Within LAK on r²SCAN geometries, heavily doped CdTe (F-43m) with 6.25% substitution of Te by Cl ([Cl] = 9.0×10²⁰ cm⁻³) (ordered neutral dopants, r2SCAN+rVV10 lattice parameters of the pristine host, spin-orbit coupling neglected) (remark: the same calculation in HSE06 missed its lab check) is found to have a calculated shift in band-gap energy when the undoped host is given as many electrons, balanced by a uniform positive background charge of -0.008 eV.